Calculated properties

At the r²SCAN level, Gd₃Cu₃Sb₄ (space group I4̄3d) (remark: the magnetic order is undecided) shows a magnetic moment of 0.70 μB/atom. According to r²SCAN, Bi₂Sn₂Te₅ (space group P3̄m1) has an electronic part of the relative permittivity at the r²SCAN level of 28.39. According to r²SCAN, AgZnGaSe₃ (space group Cc) has a computed bandgap of 0.89 eV. According to r²SCAN+rVV10, the (101̄2) surface of ThHg₂ (space group P6₃/mmc) has a surface energy per unit area of 1.25 J m-2. According to r²SCAN, PdSnAs (space group P2₁/c) has a computed bandgap of 0.00 eV. According to r²SCAN+U, CuCrO₄ (space group P1̄) has a bulk elastic modulus of 28 GPa. According to linear response in r²SCAN, PdGe₂ (space group Pnnm) has an electron-phonon coupling parameter λ_el-ph of 0.464. According to r²SCAN+rVV10, from the optical spectrum, GaSn2Bi (space group I-42d) has a Drude plasma energy ħω_p of 1.54 eV. At the HSE06, on the structure from r²SCAN level, Sc2O3 (space group R-3c) shows an optical dielectric constant ε_∞ calculated with HSE06 of 4.04. Measurements on Sc2O3 (Ia-3) find an electronic permittivity of 4 (square of refractive index). At the r²SCAN level, Lu₂O₂(O₂) (space group C2/m) shows a static dielectric constant of 10.6. According to G0W0 from r²SCAN, Ag₃SbS₄ (space group Pmn2₁) has an electron complexity factor (G0W0) of 0.9, a G0W0 electron effective mass along the lightest direction of 0.16 m_e, a G₀W₀ conduction-band effective mass in the heavy-mass direction of 0.17 m_e, an assured N_v*K* for electrons from one-shot GW of 0.9 and an assured m*_DOS,e (G₀W₀) of 0.16 m_e. According to Boltzmann equation in the hybrid HSE06, CaCd₇O₈ (space group P6̄m2) has a κ_L,max/κ_L,min at 300 K (HSE06, BTE) of 1.97, a smallest principal value of the HSE06 BTE lattice thermal conductivity tensor at 300 K of 8.75 W m-1 K-1, an avg. phonon linewidth/frequency (300 K, BTE, HSE06) of 3.40 % and a κ_l,avg (HSE06, T = 300 K) of 11.6 W m-1 K-1.